Calculated properties

According to AM05, YAg6Al4 (P-6m2) has an electronic density of states near the Fermi level (within about 0.4 eV) of 0.346 states/eV per atom.
According to N12, the point defect In_Cu^{×} in YCuIn5 (P4/mmm) (supercell of 28 atoms) has an electronic density of states near the Fermi level (within about 0.4 eV) of 0.389 states/eV per atom.
According to DFT-HSE06, the point defect Mn_Ru in V3Mo2Ru (P4/mmm) (on 1 of 4 sublattice sites) has an electronic density of states near the Fermi level (within about 0.4 eV) of 0.455 states/eV per atom.
At the DFT-PBEsol level, ZrWSi (Pnma) shows an electronic density of states near the Fermi level (within about 0.4 eV) of 0.413 states/eV per atom.
At the TPSS level, Ti3Pd5 (P4/mmm) shows an electronic density of states near the Fermi level (within about 0.4 eV) of 0.786 states/eV per atom.
At the TM level, Mg3Zr2 (R-3m) shows an electronic density of states near the Fermi level (within about 0.4 eV) of 0.771 states/eV per atom.
According to mBEEF, Nb2Ru2Au (P4/mbm) has an electronic density of states near the Fermi level (within about 0.4 eV) of 0.592 states/eV per atom.
At the DFT-r2SCAN level, LaScC (Pmmn) shows an electronic density of states near the Fermi level (within about 0.4 eV) of 0.815 states/eV per atom.
At the DFT-PBEsol level, the point defect Ca_Ga^{×} (4-fold site) in CaGa2Al (Pnma) (supercell of 32 atoms) shows an electronic density of states near the Fermi level (within about 0.4 eV) of 0.311 states/eV per atom.
According to DFT-PBEsol, the point defect Ru_Co in Ir3Co (Pmmm) (dopant: Ru, 25%) has an electronic density of states near the Fermi level (within about 0.4 eV) of 1.083 states/eV per atom, a spin polarization around the Fermi energy of -2.60 %, a M_tot per cell of 2.565 μ_B and a largest local magnetic moment (spin contribution) of 1.171 μ_B.
At the DFT-PBEsol level, the point defect Zn_Ga^{×} (4-fold site) in Sr2ZnGa2 (C2/m) (supercell of 30 atoms) shows an electronic density of states near the Fermi level (within about 0.4 eV) of 0.623 states/eV per atom.
At the DFT-HSE06 level, Pu4Bi3Sb (Pm-3m) shows an electronic density of states near the Fermi level (within about 0.4 eV) of 1.117 states/eV per atom, a spin polarization around the Fermi energy of 84.40 % and a largest local magnetic moment (spin contribution) of 5.122 μ_B.